| formula | symmetry | system | functional | remark | result |
|---|---|---|---|---|---|
| Rb2Ga2As2O | C2/m | - | HSE06 | doubtful | harmonic average of the effective mass of holes over crystal directions 0.403 m_0 |
| InAl4As3Sb2 | No. 44 | (100) surface, film thickness 8.4 Å | SCAN | - | ionization potential (IP) 5.0 eV |